DFT results

Crystal	Space group	Case	Method	Remark	Formation enthalpy [eV]
Ge2SiN4	#122	neutral interstitial Li atom (Li_i), 28 atoms per supercell, pure elements as reference	SCAN	doubtful: it includes the strain energy of another functional's geometry	3.20